First-principles data

| Crystal | Space group | System | Functional | Remark | Result |
|---|---|---|---|---|---|
| Ta3Fe7CoSn | R3m | - | PBEsol | - | volume 12.7 Å³/atom |
| MgPd2 | Pnma | (001) face, film 12.2 angstroms in thickness | LDA | doubtful: it includes the strain energy of another functional's geometry | specific surface energy 1.81 J m⁻² |